DFT results

LaCuZnGa2 [I-4m2, tetragonal], Li_{Cu}, sublattice concentration 1/5; PBEsol; density of states within about 0.4 eV of the Fermi level 0.437 states/eV per atom
CaRh3Sn2 [P6mm, hexagonal]; r²SCAN; density of states within about 0.4 eV of the Fermi level 0.470 states/eV per atom
TaW2Mo2Si10 [I4/mmm, tetragonal]; optB88-vdW; density of states within about 0.4 eV of the Fermi level 0.188 states/eV per atom
TaWMoP3 [R3, rhombohedral], W_{i} (q = 0), 24-site supercell; PBEsol; density of states within about 0.4 eV of the Fermi level 0.435 states/eV per atom
Co2AlGe [P4/mmm], neutral Ge vacancy, 32-atom cell; HSE06; density of states within about 0.4 eV of the Fermi level 0.282 states/eV per atom
La3Pt9AlB2 [P-3m1, trigonal], Sr_{La} (6-fold site), sublattice concentration 1/6; PBEsol; density of states within about 0.4 eV of the Fermi level 0.229 states/eV per atom
HfZr5C5 [P-1, triclinic], V_{Zr} (q = 0) (site 3 of 3), 33-site supercell; HSE06; density of states within about 0.4 eV of the Fermi level 0.195 states/eV per atom
MgCuAs [P3m1, trigonal], V_{Cu} (q = 0) (7-fold site), 54-site supercell; HSE12s (remark: doubtful: the average over energy may be far from the value at the Fermi level itself, and can even change the other way); density of states within about 0.4 eV of the Fermi level 0.054 states/eV per atom